Calculated properties

HfV3S3Se5 in P3m1, no. 156; r2SCAN+D3(BJ); lowest optical phonon frequency at Γ (imaginary shown as negative): -41.99 cm-1
aluminium niobate in F-43m, no. 216; DFT-PBEsol; lowest optical phonon frequency at Γ (imaginary shown as negative): 50.95 cm-1; mean electronic dielectric constant ε_∞: 2.318; long-wavelength index of refraction (isotropic average): 1.523; birefringence (n_e − n_o): 0.000